Simulation summary

Q: What does r²SCAN+rVV10 + transition-state theory with a kT/h prefactor give for a Si dangling bond (backed by three Si, a centre of the Pb family) near the interface of SiO2 on Si(001) (model 2) (1.2 Å into the Si from interface 2, total charge 0, reaction: Si• + H2 → Si-H + H) (remark: one path at one site in one model; the released atom ends up bonded, not free; the same calculation in HSE06 missed its lab check)?
A: The log10 of the zero-point-corrected forward rate per second (at 125 °C) is 8.3, the log10 of the zero-point-corrected forward rate per second (at 400 °C) is 10.4, the log10 of the zero-point-corrected reverse rate per second (at 125 °C) is 7.5 and the log10 of the zero-point-corrected reverse rate per second (at 400 °C) is 9.9.

Q: What does RPBE + transition-state theory with a kT/h prefactor give for a near-interface Si dangling bond with two C and one N back-bonds at nitrided SiO₂ on 4H-SiC(112̄0) (0.6 Å into the 4H-SiC from interface 2, total charge 0, reaction: Si-H + HF → Si-F + H2) (remark: one path at one site in one model; not checked against measurements)?
A: The log10 of the zero-point-corrected forward rate per second (at 125 °C) is 0.2, the log10 of the zero-point-corrected forward rate per second (at 400 °C) is 5.6, the log10 of the zero-point-corrected reverse rate per second (at 125 °C) is -10.1 and the log10 of the zero-point-corrected reverse rate per second (at 400 °C) is -0.5.